Calculated properties

Within PBE, a free-standing 2D crystal of ordered GaTe0.5Se0.5 is found to have a lattice parameter a of 3.982 Å, an average nearest-neighbor distance ⟨d_NN⟩ of 2.541 Å and a thickness between the outermost atoms of 4.920 Å.
orthorhombic ordered InTe0.5S0.5 (Fmmm, no. 69) ((010)-plane biaxial strain: +3%) was studied in r²SCAN, where its lattice parameter a equals 7.195 Å, its lattice parameter b equals 11.52 Å, its unit cell dimension c equals 12.12 Å, its density ρ equals 5.146 g cm⁻³, its average nearest-neighbor distance ⟨d_NN⟩ equals 2.864 Å and its min. Te–1NN distance equals 2.836 Å.